compound, space group, system, method, remark, total magnetization of the cell [Bohr magnetons], largest local spin magnetic moment μ_spin [Bohr magnetons]
GaS, -, "Sn substituting for Ga in a sheet, 1 in 18", LDA, doubtful, 0.500, 0.117
ordered Sc0.25In0.25Al0.5N, P3m1, "neutral Al vacancy defect (Vac_Al) (site 2 of 2), periodic cell with 32 atoms", vdW-DF-C09, -, 3, 0.706
ordered ZnS0.8Se0.2, I-4, "Ga dopant on a Zn site (Ga_Zn) (next to 4 S), 1/15 substitution", vdW-DF-cx, -, 0.926, 0.281
ordered Hf0.25Zr0.5Ti0.25O2, Pm, "neutral Zr vacancy defect (Vac_Zr) (site 2 of 2), periodic cell with 24 atoms", mBJ, -, 4, 0.757